formula; symmetry; system; theory; remark; isotropic ¹⁷⁷Hf hyperfine coupling a [MHz]; axial ¹⁷⁷Hf hyperfine coupling b (A∥ = a + 2b) [MHz]
monoclinic hafnium(IV) oxide; P2_1/c; (V_{O} + Nb_{Hf}) complex, charge -2, spin 1/2, on the O site with 4 Hf at a mean 2.20 Å, about C1 symmetry, nucleus: Hf with 6 O at 2.10 to 2.22 Å, 3.09 Å from the atom with the most spin; DD-PBE0 on HSE06 geometries; "hardly checked against measurements for such a metal; the isotropic part lacks core polarization"; 20.0; -2.40
hafnium(IV) silicate; I4_1/amd; point defect Ti_{Hf}, charge -2, spin 1, about Cs symmetry, nucleus: Hf with 8 O at 2.06 to 2.36 Å, 3.51 Å from the atom with the most spin; r²SCAN on HSE06 geometries; "hardly checked against measurements for such a metal; the isotropic part lacks core polarization"; 4.69; -0.14
ordered Hf0.5Zr0.5O2; Pc; (W_{Hf} + C_{O}) complex, polar orthorhombic phase, Hf and Zr in alternate (001) planes, charge -1, spin 1/2, on the O site with 1 Hf and 2 Zr at a mean 2.11 Å, about C1 symmetry, nucleus: Hf with 7 O at 2.03 to 2.28 Å, 3.75 Å from the atom with the most spin; PBEsol on HSE06 geometries; "hardly checked against measurements for such a metal; the isotropic part lacks core polarization"; 1.67; 0.45